Simulation summary

VSnPt2Se8 (C2/m) by rVV10 → lattice constant a 13.18 Å, lattice parameter b 7.678 Å, unit-cell edge length c 5.455 Å, mass per unit volume 7.170 g/cm^3, mean NN distance 2.580 Å, ∠(a, c) of the conventional cell 90.51 °